First-principles data

VPdSi (Pnma); HSE03; electronic DOS in a window of about ±0.4 eV centered on the Fermi energy: 0.451 states/eV per atom; spin polarization around the Fermi energy: -10.41 %; max. atomic spin moment ms: 2.034 μB
Ba3Ta2CrO9 (P-3m1), +2% uniaxial strain along [0001], other dimensions held; HSE06 hybrid DFT; electronic DOS in a window of about ±0.4 eV centered on the Fermi energy: 0.111 states/eV per atom; spin polarization around the Fermi energy: -88.41 %; max. atomic spin moment ms: 2.459 μB
Ti3Ag3Au (Cmmm), -2.4% biaxial strain in the (010) plane; r2SCAN meta-GGA; electronic DOS in a window of about ±0.4 eV centered on the Fermi energy: 0.515 states/eV per atom; spin polarization around the Fermi energy: 10.38 %; max. atomic spin moment ms: 0.842 μB; average in-plane normal stress (+ tensile, − compressive): -3.058 GPa
ZrTi7Au2Ag2 (I4mm), under biaxial strain of +2.25% in the (001) plane; WC; electronic DOS in a window of about ±0.4 eV centered on the Fermi energy: 0.792 states/eV per atom
CoIrPt4Al8 (C2/m), under biaxial strain of -1.6% in the (010) plane; r2SCAN+rVV10; electronic DOS in a window of about ±0.4 eV centered on the Fermi energy: 0.167 states/eV per atom
ScAl2B5N8 (P3m1); r2SCAN+D3(BJ)-ATM; electronic DOS in a window of about ±0.4 eV centered on the Fermi energy: 0.088 states/eV per atom
LaOsAl4 (Pmma); r2SCAN meta-GGA; electronic DOS in a window of about ±0.4 eV centered on the Fermi energy: 0.386 states/eV per atom
TaNb2Mo3 (I4/mmm), I4/mmm site ordering, fraction of unlike pairs = 67%; r2SCAN meta-GGA; electronic DOS in a window of about ±0.4 eV centered on the Fermi energy: 0.698 states/eV per atom; energy relative to the P4/mmm ordering: 0.640 meV per atom
Ru3Al2Co7 (P3m1); DFT (PBEsol); electronic DOS in a window of about ±0.4 eV centered on the Fermi energy: 1.031 states/eV per atom; spin polarization around the Fermi energy: -22.94 %; max. atomic spin moment ms: 1.739 μB
V2TiReS8 (Pmm2); PBEsol+SOC; electronic DOS in a window of about ±0.4 eV centered on the Fermi energy: 0.309 states/eV per atom; max. atomic spin moment ms: 0.766 μB; largest single-atom μ_orb (magnitude): 0.002 μB
Ti4SnSe6Te4 (P3m1), on the lattice of Hf4SnSe6Te4; rev-vdW-DF2; electronic DOS in a window of about ±0.4 eV centered on the Fermi energy: 0.605 states/eV per atom
Hf5TiRh8In2 (P2/m), under biaxial strain of -1.2% in the (100) plane; HSE06 hybrid DFT; electronic DOS in a window of about ±0.4 eV centered on the Fermi energy: 0.502 states/eV per atom
HfZr3P4 (P-3m1), P-3m1 order with 5% unlike pairs; vdW-DF-C09; electronic DOS in a window of about ±0.4 eV centered on the Fermi energy: 0.304 states/eV per atom
Ta6W5Co (Immm); r2SCAN meta-GGA; electronic DOS in a window of about ±0.4 eV centered on the Fermi energy: 0.604 states/eV per atom; GH: 102.6 GPa; Hill Young's modulus EH: 271.0 GPa; Poisson's ratio (Hill): 0.321; polycrystalline P-wave velocity: 4.727 km s⁻¹; transverse sound velocity vt of the polycrystalline aggregate: 2.427 km s⁻¹
Y3Ga3Zn2N2 (R-3m), at the lattice parameters of Y3Sc3Zn2N2; DFT (PBEsol); electronic DOS in a window of about ±0.4 eV centered on the Fermi energy: 0.575 states/eV per atom
Mg2ScPd9 (R-3m), at 8 gigapascals; SOGGA11; electronic DOS in a window of about ±0.4 eV centered on the Fermi energy: 0.614 states/eV per atom
ZrWN2 (P-6); rev-vdW-DF2; electronic DOS in a window of about ±0.4 eV centered on the Fermi energy: 0.174 states/eV per atom
Ti4SnS7Se3 (P3m1); rev-vdW-DF2; electronic DOS in a window of about ±0.4 eV centered on the Fermi energy: 0.317 states/eV per atom
VMnCo4Ga2 (R3m), R3m site ordering, fraction of unlike pairs = 25%; DFT (PBEsol); electronic DOS in a window of about ±0.4 eV centered on the Fermi energy: 0.731 states/eV per atom; spin polarization around the Fermi energy: 33.88 %; max. atomic spin moment ms: 2.932 μB; total energy with respect to the R-3m configuration with 100% unlike-atom pairs: 59.01 meV per atom
FeNi9Zn2 (P4/mmm), at 5 gigapascals; DFT (PBEsol); electronic DOS in a window of about ±0.4 eV centered on the Fermi energy: 1.042 states/eV per atom; spin polarization around the Fermi energy: -31.48 %; max. atomic spin moment ms: 2.586 μB
Hg4LaZn (Pmma); HSE06 hybrid DFT; electronic DOS in a window of about ±0.4 eV centered on the Fermi energy: 0.307 states/eV per atom
PbSn2HgTe4 (Imma), Imma site ordering, fraction of unlike pairs = 46%; DFT (PBEsol); electronic DOS in a window of about ±0.4 eV centered on the Fermi energy: 0.360 states/eV per atom; energy relative to the P2/m ordering: -0.150 meV per atom
TaNbWMo (F-43m); HSE12s; electronic DOS in a window of about ±0.4 eV centered on the Fermi energy: 0.666 states/eV per atom
C10H12Cl2AgN4O2 (P-1), at 6 gigapascals; rVV10 (remark: doubtful: the average over energy may be far from the value at the Fermi level itself, and can even change the other way); electronic DOS in a window of about ±0.4 eV centered on the Fermi energy: 0.087 states/eV per atom